DFT results

## AgTl2VCl6, film with its surfaces parallel to the (10-10) planes, about 12 Å thick (on the ordered crystal's own axes), with Br for the outermost Cl
DFT-HSE06 results
remark: doubtful
CBM depth below vacuum: 4.2 eV

## Mg2Sc2MnS6, film with its surfaces parallel to the (110) planes, about 10 Å thick (on the ordered crystal's own axes), with Se for the outermost S
DFT-HSE06 results
net magnetic moment μ: 0.5 μB/atom

## Co2CuAl2 [I4/mmm, no. 139], (110) surface plane, 8.0 Å film
vdW-DF2 results
remark: doubtful: it includes the strain energy of another functional's geometry
surface energy: 1.1 J/m²

## Pd6Ag5Sn [P2/m, no. 10], neutral tin on the silver site (next to 2 Ag, 8 Pd and 2 Sn), 24-atom cell
DFT-r2SCAN results
mean outward NN displacement Δr around the defect: -0.014 Å
largest host-atom relaxation distance: 0.138 Å